rhombohedral BiSb [R3m], (11-20)-oriented surface, 4.4 Å film by LDA -> avg. NN distance rNN 2.945 Å, film thickness t from the outermost nuclear positions 2.395 Å, smallest interatomic separation 2.945 Å